DFT results

the reaction MoO(OH)I2* → MoO2I2* + H* on Mo(111) by RPBE//rev-vdW-DF2 (remark: this method puts whole depositions too far uphill; a bond is so stretched that an adsorbate may be little more than its pieces) => reaction energy for separately adsorbed reactants and products -0.67 eV
reaction H₂* + Cl* → HCl* + H* on Ru(0001) precovered with 6.9 Cl per nm², 1.02 nm² cell by r²SCAN+rVV10//rev-vdW-DF2 (remark: not checked against measurements; an adsorbed state may be short-lived) => reaction energy for separately adsorbed reactants and products 0.17 eV
amorphous SiO₂ surface with an OH density of 4.1 nm⁻², reaction [C6H4N3]* + Ru(EtCp)2 → EtCp* + [C6H4N3]Ru(EtCp) (Ru(EtCp)2 = bis(ethylcyclopentadienyl)ruthenium) at a full inhibitor layer of benzotriazole (bound by benzotriazole + OH* → C6H4N3* + H2O; 2.1 per nm²), less one molecule per cell,, 1.45 nm² cell by optB88-vdW//r²SCAN+rVV10 (remark: not checked against measurements; one patch of a glass that a learned potential made; the reference layer relaxed to a lower form; the slab has a lower form) => ΔE, separated reactants → adsorbed products 1.33 eV